- tetragonal BaTiO3 (P4mm): PW91 energy relative to the Amm2 structure 1.80 meV/atom
- BaSrZr2O6 (P4/mmm): LAK (remark: doubtful: it includes the strain energy of another functional's geometry) energy relative to the Amm2 structure 0.01 meV/atom
- cesium niobate (CsNbO3) (P4mm): r2SCAN (remark: doubtful: it includes the strain energy of another functional's geometry) energy relative to the Amm2 structure -80.03 meV/atom
- Pb2ZrTiO6 (P4mm): RPBE (remark: doubtful: it includes the strain energy of another functional's geometry) energy relative to the Amm2 structure -12.66 meV/atom
- Pb2HfTiO6 (R3m): MACE-MPA-0 (machine-learned potential) energy relative to the Amm2 structure -1.76 meV/atom
- BaCaZr2O6 (Imm2): MACE-MPA-0 (machine-learned potential) energy relative to the Amm2 structure -33.07 meV/atom
- Sr2ZrTiO6 (I4/m): rigid-ion Morse (force field) (remark: doubtful) energy relative to the Amm2 structure -23.54 meV/atom
- K2TaNbO6 (Fm-3m): LAK energy relative to the Amm2 structure 7.31 meV/atom
- Sr2ZrPbO6 (P4mm): PBEsol energy relative to the Amm2 structure -2.91 meV/atom
- Pb2SSe (R-3m): PET-MAD-S 1.6 (machine-learned potential) (remark: doubtful: it includes the strain energy of another functional's geometry) energy relative to the Amm2 structure -42.62 meV/atom
- barium titanium sulfide (BaTiS3) (Pm-3m): MACE-MPA-0 (machine-learned potential) energy relative to the Amm2 structure 13.76 meV/atom
- Ba2SnTiO6 (P4mm): rigid-ion Morse (force field) (remark: doubtful) energy relative to the Amm2 structure -3.96 meV/atom
- Sr2HfTiO6 (Amm2), started as Cm: r2SCAN energy relative to the Amm2 structure 0.00 meV/atom
- KLaHf2O6 (Amm2), started as Cm: PW91 energy relative to the Amm2 structure 0.00 meV/atom
- BaPbZr2O6 (P4/mmm): PBE energy relative to the Amm2 structure 15.28 meV/atom
- SiSn (Pm-3m): GFN1-xTB (tight binding) energy relative to the Amm2 structure 223.1 meV/atom
- RbTaO3 (R3m): r2SCAN+D3(BJ)-ATM energy relative to the Amm2 structure 0.01 meV/atom
- KBiHf2O6 (Amm2), started as Cm: PBE energy relative to the Amm2 structure 0.00 meV/atom
- CaSrZr2O6 (P4/mmm): PBE energy relative to the Amm2 structure 27.00 meV/atom
- KYSn2O6 (Amm2), started as Cm: MACE-MPA-0 (machine-learned potential) energy relative to the Amm2 structure 0.00 meV/atom
- Sn2ZrTiO6 (P4mm): PBEsol (remark: doubtful: it includes the strain energy of another functional's geometry) energy relative to the Amm2 structure -13.81 meV/atom
- NaLaZr2O6 (Fm-3m): MACE-MPA-0+D3(BJ) (machine-learned potential) energy relative to the Amm2 structure 104.8 meV/atom
- tetragonal potassium niobate: PBE (remark: doubtful: it includes the strain energy of another functional's geometry) energy relative to the Amm2 structure 2.07 meV/atom
- strontium zirconate (SrZrO3) (P4mm): PBE energy relative to the Amm2 structure -0.60 meV/atom
- PtCu (Pm-3m): MEAM (force field) energy relative to the Amm2 structure -62.72 meV/atom
- nickel monoaluminide (NiAl) (Amm2), started as Pm: PET-OMat-S (machine-learned potential) energy relative to the Amm2 structure 0.00 meV/atom